Crystal & System & Theory & Remark & Result \\
\hline
Ca/1T-PtS2 monolayer with one upper-face S monovacancy (one Ca atom, no substrate) & - & HSE06+rVV10 on r2SCAN+rVV10 geometries & not checked against measurements; assumes that the spin changes freely & penetration barrier from above, relative to the landing site 2.76 eV; activation energy for passing through the sheet from below, starting from the landing site 3.03 eV \\
one Ti atom on free-standing monolayer 1H-MoTe2 with one Te vacancy in the upper face & - & r2SCAN+rVV10 & not checked against measurements; from below, a trap on the path costs more to leave; leaving the opening costs more & penetration barrier from above, relative to the landing site 3.29 eV; activation energy for passing through the sheet from below, starting from the landing site 0.13 eV \\
single In adatom on suspended graphene with one C vacancy, biaxially stretched by 2% & - & RPBE on r2SCAN+rVV10 geometries & not checked against measurements; assumes that the spin changes freely & cross-layer diffusion barrier starting at the landing site 3.34 eV \\
one Fe atom on free-standing monolayer h-BN with a six-atom hole (one ring) whose 6 rim atoms each carry one H & - & rev-vdW-DF2 on r2SCAN+rVV10 geometries & not checked against measurements; assumes that the spin changes freely & cross-layer diffusion barrier starting at the landing site 0.22 eV \\
one O atom on free-standing monolayer h-BN, 21.8° tilt grain boundary (pentagons and heptagons, B–B bonds) & relaxed defect not equivalent on both faces, the upper face chosen by convention & rev-vdW-DF2 on r2SCAN+rVV10 geometries & r2SCAN+rVV10 missed the one such barrier measured; bonds of the sheet break open; only between two bound sites, not for getting free; leaving the opening costs more; partly strain, at r2SCAN+rVV10's lattice constant & barrier to pass through the sheet from where it lands, from above 2.19 eV; bottom-to-top penetration barrier from the landing site 1.15 eV \\
one Mn atom on free-standing pristine monolayer 1H-WSe2, at 2% biaxial tension & - & RPBE on r2SCAN+rVV10 geometries & not checked against measurements; assumes that the spin changes freely & cross-layer diffusion barrier starting at the landing site 0.79 eV; out-of-plane migration barrier through the layer, starting at the deepest site 1.16 eV \\
one Nb atom on free-standing monolayer 1H-MoS2 with O in place of both S atoms of one column & - & rev-vdW-DF2 on r2SCAN+rVV10 geometries & not checked against measurements; a trap on the path costs more to leave & cross-layer diffusion barrier starting at the landing site 2.02 eV \\
one Nb atom on free-standing pristine monolayer 1T-PtS2 & - & HSE06+rVV10 on r2SCAN+rVV10 geometries & not checked against measurements; a trap on the path costs more to leave & cross-layer diffusion barrier starting at the landing site 1.99 eV \\
one N atom on suspended single-layer 1H-MoS2 with one upper-face S replaced by O & - & rev-vdW-DF2 on r2SCAN+rVV10 geometries & r2SCAN+rVV10 missed the one such barrier measured; the atom probably desorbs more easily than it passes; partly strain, at r2SCAN+rVV10's lattice constant & barrier to pass through the sheet from where it lands, from above 1.41 eV; bottom-to-top penetration barrier from the landing site 1.39 eV; penetration barrier with respect to the deepest adsorption minimum 1.67 eV \\
one N atom on free-standing monolayer h-BN with a four-atom hole (one B and its three neighbours) & - & HSE06-D3(BJ) on r2SCAN+rVV10 geometries & r2SCAN+rVV10 missed the one such barrier measured; bonds of the sheet break open; only between two bound sites, not for getting free; leaving the opening costs more; changing places with one of the sheet's atoms may be far easier; partly strain, at r2SCAN+rVV10's lattice constant & barrier height for translocation through the sheet starting from where it lands 0.00 eV \\
Ta adatom on monolayer 1H-MoS2 (free-standing, one S vacancy in the upper face) under 6% biaxial tension & - & RPBE on r2SCAN+rVV10 geometries & not checked against measurements & penetration barrier from above, relative to the landing site 1.35 eV; activation energy for passing through the sheet from below, starting from the landing site 1.35 eV \\
one Se atom on free-standing monolayer h-BN, 21.8° tilt grain boundary (pentagons and heptagons, N–N bonds) & relaxed defect not equivalent on both faces, the upper face chosen by convention & rev-vdW-DF2 on r2SCAN+rVV10 geometries & r2SCAN+rVV10 missed the one such barrier measured; bonds of the sheet break open; the atom probably desorbs more easily than it passes; partly strain, at r2SCAN+rVV10's lattice constant & barrier to pass through the sheet from where it lands, from above 3.84 eV; bottom-to-top penetration barrier from the landing site 3.84 eV \\
one N atom on free-standing monolayer 1H-WS2 with a double S vacancy spanning both faces at minimum separation & - & RPBE-D3(0) on r2SCAN+rVV10 geometries & r2SCAN+rVV10 missed the one such barrier measured; bonds of the sheet break open; only between two bound sites, not for getting free; leaving the opening costs more; partly strain, at r2SCAN+rVV10's lattice constant & barrier height for translocation through the sheet starting from where it lands 0.38 eV \\
one Ti atom on free-standing pristine monolayer 1H-WSe2, at 4% biaxial tension & - & RPBE on r2SCAN+rVV10 geometries & not checked against measurements; may not be converged; a trap on the path costs more to leave; assumes that the spin changes freely & cross-layer diffusion barrier starting at the landing site 0.00 eV \\
one Ca atom on free-standing monolayer 1T-HfS2 with one S vacancy in the upper face & - & RPBE on r2SCAN+rVV10 geometries & not checked against measurements; assumes that the spin changes freely & penetration barrier from above, relative to the landing site 2.71 eV; activation energy for passing through the sheet from below, starting from the landing site 2.46 eV \\
single Mg atom on a suspended 1T-PtSe2 monolayer containing a single Pt vacancy & - & r2SCAN+rVV10 & not checked against measurements; may not be converged; a trap on the path costs more to leave; from below, a trap on the path costs more to leave; leaving the opening costs more; this method shows no barrier at that structure & penetration barrier from above, relative to the landing site -0.16 eV \\
Hf adatom on a free-standing 1H-WSe2 monolayer with two neighbouring V_Se2 column vacancies, top and bottom Se missing in each & - & HSE06+rVV10 on r2SCAN+rVV10 geometries & not checked against measurements; leaving the opening costs more & cross-layer diffusion barrier starting at the landing site 1.33 eV \\
Pb/1T-PtSe2 monolayer with one upper-face Se monovacancy (one Pb atom, no substrate) & - & RPBE on r2SCAN+rVV10 geometries & not checked against measurements; may not be converged; assumes that the spin changes freely & penetration barrier from above, relative to the landing site 2.53 eV; activation energy for passing through the sheet from below, starting from the landing site 1.84 eV \\
single Sn atom on a suspended 1T-PtSe2 monolayer containing a single Pt vacancy & - & r2SCAN+rVV10 & not checked against measurements; may not be converged; the atom pulls one of the sheet's from its place; a trap on the path costs more to leave; from below, a trap on the path costs more to leave; assumes that the spin changes freely; leaving the opening costs more & penetration barrier from above, relative to the landing site 1.06 eV; activation energy for passing through the sheet from below, starting from the landing site 1.15 eV \\
one P atom on free-standing monolayer 1H-WS2 with a double S vacancy spanning both faces at minimum separation & - & RPBE-D3(0) on r2SCAN+rVV10 geometries & r2SCAN+rVV10 missed the one such barrier measured; bonds of the sheet break open; only between two bound sites, not for getting free; leaving the opening costs more; partly strain, at r2SCAN+rVV10's lattice constant & barrier height for translocation through the sheet starting from where it lands 2.48 eV \\
one V atom on free-standing monolayer 1H-MoTe2 with O in place of one Te of the upper face & - & r2SCAN+rVV10 & not checked against measurements; a trap on the path costs more to leave; from below, a trap on the path costs more to leave & penetration barrier from above, relative to the landing site 1.53 eV; activation energy for passing through the sheet from below, starting from the landing site 0.71 eV \\
S/1H-MoS2 (one S atom, pristine free-standing monolayer) & - & HSE06-D3(BJ) on r2SCAN+rVV10 geometries & r2SCAN+rVV10 missed the one such barrier measured; bonds of the sheet break open; the guest pulls one of the sheet's atoms from its place; the atom probably desorbs more easily than it passes; changing places with one of the sheet's atoms may be far easier; partly strain, at r2SCAN+rVV10's lattice constant & barrier height for translocation through the sheet starting from where it lands 5.62 eV \\
one Cs atom on a perfect GaSe monolayer without a substrate & - & HSE06+rVV10 on r2SCAN+rVV10 geometries & not checked against measurements; may not be converged & cross-layer diffusion barrier starting at the landing site 4.42 eV \\
one N atom on freestanding graphene with a 21.8° 5-7 tilt boundary & - & r2SCAN+rVV10 & r2SCAN+rVV10 missed the one such barrier measured; bonds of the sheet break open; only between two bound sites, not for getting free; leaving the opening costs more & barrier height for translocation through the sheet starting from where it lands 1.06 eV \\